When a (100)-oriented Nb7Mo surface [I4/mmm] (film thickness 11.5 Å) is calculated with r2SCAN meta-GGA, the mean distance to the nearest neighbour is 2.771 Å, the distance between the film's outermost nuclei is 9.183 Å and the shortest distance between two atoms is 2.707 Å. When a cobalt-for-rhodium substitution in V6RhPt [Pm-3] (1 in every 4 substituted) is calculated with vdW-DF-cx, the density of states within about 0.4 eV of the Fermi level is 1.174 states/eV per atom. When a gallium-for-zinc substitution in La2FeZnC [P4/mmm] (25% Ga-doped) is calculated with r2SCAN meta-GGA (remark: doubtful: the cells may be in different spin or electronic states, so their differences needn't come from the stated change), the mean distance from the doped site to its 8 nearest neighbours is 3.252 Å. When a neutral vacancy on the palladium sublattice (next to 2 Ge and 9 Pd) in Pd4Ge [Cmmm] (30-site supercell, μ_Ge at the Ge-rich limit) is calculated with r²SCAN+SOC (remark: doubtful: it includes the strain energy of another functional's geometry), the formation energy is 0.89 eV. We ran r2SCAN meta-GGA on a neutral Sr vacancy in Sr2MnFeO6 [P4/mmm] (40-atom cell) and found that its density of states within about 0.4 eV of the Fermi level is 0.260 states/eV per atom, its spin polarisation near the Fermi level is 14.36 %, its net spin moment of the cell is 26.62 μB and its largest spin moment on one atom is 2.979 μB. We ran HSE06 hybrid DFT on an iridium-for-ruthenium substitution in Na4RuH6 [R-3c] (1 in every 4 substituted) (remark: doubtful) and found that its net spin moment of the cell is 0.500 μB and its largest spin moment on one atom is 0.087 μB. When GaAlN2 [R3m] is calculated with r2SCAN meta-GGA, the lattice constant a is 6.271 Å and the lattice constant c is 30.73 Å. When a (010)-oriented NbSi2C3 surface [Imm2] (film thickness 9.7 Å) is calculated with HSE06 hybrid DFT, the work function is 5.55 eV.